DFT results

r²SCAN+rVV10 gives a (101)-oriented surface of yttrium tungsten nitride (YWN2) (space group Pnma, #62) a specific surface energy of 2.4 J/m².

r2SCAN predicts that a (103)-oriented surface of ordered ZnSn0.5Ge0.5P2 (space group I-4, #82) has a specific surface energy of 0.9 J/m².

r2SCAN gives a (011)-oriented surface of Ti6ON2 (space group Pnnm, #58) a specific surface energy of 2.5 J/m².

r2SCAN gives a (11-21)-oriented surface of CaGe4O9 (space group P321, #150) a specific surface energy of 0.8 J/m².